We ran r²SCAN+rVV10 on HoTl (100)/TiAlN2 (001) [rock salt (100)] and found that its work of interfacial separation is 2.13 J m-2, its shortest nearest-neighbour distance across the interface is 2.53 Å and its work function of HoTl minus that of TiAlN2 is 1.89 eV.

When F-43m InAs(100) on I-42m Cu2ZnSiTe4(001) is calculated with r²SCAN+rVV10, the work of interfacial separation is 1.16 J m-2, the shortest nearest-neighbour distance across the interface is 2.35 Å and the interface dipole potential is 0.49 eV.

When Ta2AlC (0001)/CoSi (111) is calculated with r²SCAN+rVV10, the work of interfacial separation is 5.22 J m-2, the shortest nearest-neighbour distance across the interface is 2.54 Å and the work function of Ta2AlC minus that of CoSi is 0.01 eV.

We ran r²SCAN+rVV10 on Pm-3n Nb3Pt(110) on Pnma YCrO3(100) (remark: this method failed a lab check: work of separation) and found that its work of interfacial separation is 2.91 J m-2.